Calculated properties

Crystal; Space group; Theory; Result
orthorhombic BaGa4Te7; Pmn21; r2SCAN+rVV10; splitting of the top two valence bands 0.00 eV
orthorhombic Eu2Pb; Pnma; DFT-r2SCAN; "mean Bader effective charge Q_B of Eu 1.05 e; mean Bader effective charge Q_B of Pb -2.10 e"
Ba5Au2; C2/c; DFT-r2SCAN; "product of resistivity and electron mean free path along the least favourable axis 47.2 ×10⁻¹⁶ Ω m²; current spin polarisation P 4 %"
AsPSe3; Ima2; r2SCAN+rVV10; "dE_g/dP -357 meV/GPa; computed dE_g/d ln V 1.95 eV; computed direct-gap volume deformation potential a_V 1.00 eV; bulk modulus −V(∂P/∂V) 5.4 GPa"
cubic Au4Sn3; I-43d; DFT-r2SCAN; "shear modulus G 6.3 GPa; Young modulus 18.4 GPa; Poisson's ratio ν 0.47; theoretical density 12.7 g/cm3; bulk modulus −V(∂P/∂V) 87.6 GPa; elastic anisotropy index Aᵁ 5.0"
Sr2Ag4InBi3; P-4m2; r2SCAN+rVV10; "Sr-4d N(E_F) per eV per Sr atom 0.19; Ag-4d N(E_F) per eV per Ag atom 0.054; In-5s N(E_F) per eV per In atom 0.099; In-5p N(E_F) per eV per In atom 0.46; Bi-6s N(E_F) per eV per Bi atom 0.017; Bi-6p N(E_F) per eV per Bi atom 0.35"
C16H28Co2N2O22P4; P-1; DFT-HSE06; computed E_g 3.47 eV
tetragonal Mn2CoB2; P4/mbm; DFT-r2SCAN; ΔE_f -0.40 eV/atom